DFT results

crystal, space group, functional, remark, result, experimental value
Hf3Nb3Sn2B, P-62m, DFT (r2SCAN), -, calculated density 10.39 g/cm3; decomposition energy (negative if stable) 74 meV/atom; cohesive energy Ec 6.06 eV per atom; density of states at the Fermi energy 0.92 per eV per atom, -
K₂TlAs₅S₉, "P1, no. 1", r2SCAN+rVV10, -, calculated density 3.46 g/cm3; cohesive energy Ec 3.23 eV per atom, -
K₂NaBP₂, "Ibam, no. 72", hybrid DFT (HSE06), -, calculated direct gap Eg^dir 1.51 eV, -
HfSeS, P3m1, r2SCAN+rVV10, without LO-TO splitting, highest phonon wavenumber at q = 0 (without LO–TO splitting) 306 1/cm, -
HgCd₂, "I4/mmm, no. 139", DFT (r2SCAN), -, volume 22.8 Å^3/atom, -
NiPS₄, "P-1, no. 2", DFT (r2SCAN), -, calculated density 2.93 g/cm3; decomposition energy (negative if stable) 50 meV/atom; cohesive energy Ec 3.61 eV per atom, -
Ba₂HfNbN₄, "P4mm, no. 99", DFT (r2SCAN), -, volume 17.5 Å^3/atom, -
Y₂Ir, "Pnma, no. 62", DFT (r2SCAN), -, "degree of current spin polarization (negative when minority-spin dominated) 0.0 %; ωp,min over all directions 1.89 eV; largest principal plasma frequency 3.47 eV; ρλ 19.3 10⁻¹⁶ Ω m²; minimum ρλ over the transport axes 11.8 10⁻¹⁶ Ω m²; ρλ along the worst axis 36.2 10⁻¹⁶ Ω m²", -
ζ-V₂O₅, -, hybrid DFT (HSE06), -, calculated energy gap 2.80 eV, V2O5 (Pmmn): band gap = 2.17 eV
GeBrF, "Pnma, no. 62", the Bethe-Salpeter equation (on r2SCAN's bands), -, "lowest singlet exciton binding energy from the Bethe–Salpeter equation 0.593 eV; energy offset ΔE of the lowest optically bright exciton from the lowest singlet state 0.000 meV; total oscillator strength per unit volume of the lowest-energy bright exciton 13.49 per nm³; oscillator strength f of the lowest-energy bright exciton, maximized over light polarization 40.5 per nm³; singlet–triplet exchange splitting of the lowest exciton 271.7 meV", -
BaGaSn, "P3m1, no. 156", r2SCAN+rVV10, -, volume 31.4 Å^3/atom, -
Zr₃S, "P-6m2, no. 187", "PET-OMAD, quasi-harmonic to first order (on a structure that the potential relaxed and DFT didn't)", -, "αL (directional avg., 300 K, ML potential) 7.1 ppm/K; average linear CTE (300–1000 K, MLIP) 7.6 ppm/K; MLIP-predicted mode-averaged Gruneisen parameter at T = 300 K 1.12; linear thermal expansion coefficient along the a axis at 300 K from a machine-learning potential 6.4 ppm/K; b-axis CTE at 300 K (ML potential) 6.4 ppm/K; thermal expansion coefficient along the c axis at 300 K from a machine-learned potential 8.6 ppm/K", -
PrPaB4C4, P4/m, DFT (r2SCAN), -, E_form -0.42 eV per atom, -
monoclinic AlNbO₄, -, DFT (PBEsol), -, volume 11.8 Å^3/atom, -
Mg₃ZrN₃F, "Pm-3m, no. 221", DFT (r2SCAN), -, calculated density 4.30 g/cm3; decomposition energy (negative if stable) 13 meV/atom; cohesive energy Ec 5.06 eV per atom, -
AlOBr, "Pca2₁, no. 29", r2SCAN+rVV10, -, calculated density 3.42 g/cm3; decomposition energy (negative if stable) 29 meV/atom; cohesive energy Ec 5.09 eV per atom, -